DFT results

Crystal & Symmetry & Case & Functional & Remark & Result \\
\hline
hR3-CaSi$_2$ & - & (10$\bar{1}$1) face, 9.7 Å thick film & DFT-LDA & - & workfunction 4.12 eV \\
Zn$_4$GeSiO$_8$ & I$\bar{4}$ & V$_\text{Zn}^{0}$ defect, cell size N$_{atoms}$ = 28 & GGA-PBEsol & - & net spin magnetisation per cell 2 μ_B; maximum spin magnetic moment on a single atom 0.207 μ_B \\
RuCoAl$_2$ & P4/mmm & (1 1 0) face, 6.2 Å thick film & GGA-PBEsol & - & surface energy per unit area 2.49 J m⁻² \\
Y$_6$ScInN$_8$ & C2/m & Ba$_\text{Y}$ defect (site 2 of 3), substituted fraction x = 1/12 & MACE-MPA-0 (machine-learned potential) & - & substitution energy E$_{sub}$ 5.05 eV \\
Sn$_2$SiGe$_3$ & Cmc2$_1$ & - & GGA-PBE & - & average volume per atom 26.9 Å³ per atom \\
hexagonal-diamond Ge & P63/mmc & (0001) surface, 10.1 Å film, hydrogen-capped & HSE & - & calculated band gap 0.77 eV \\
CdHgZnS$_3$ & Cm & - & GGA-PBE & - & bulk modulus 57 GPa \\
cubic perovskite SrTaO3 & Pm-3m & neutral Ta vacancy, 40-atom cell, from the pure elements & r²SCAN & doubtful & ΔE$_f$ -0.08 eV \\